DFT results

crystal, space group, method, heat of formation [eV atom⁻¹]
cesium strontium fluoride (CsSrF3), "Pnma, No. 62", DFT (r2SCAN), -3.67
CeWO3N, Cc, r2SCAN+rVV10, -2.53
diyttrium carbide (Y2C), "Fd-3m, No. 227", r2SCAN+rVV10, -0.41
Rb5Co2F12, "P-1, No. 2", r2SCAN+U, -2.60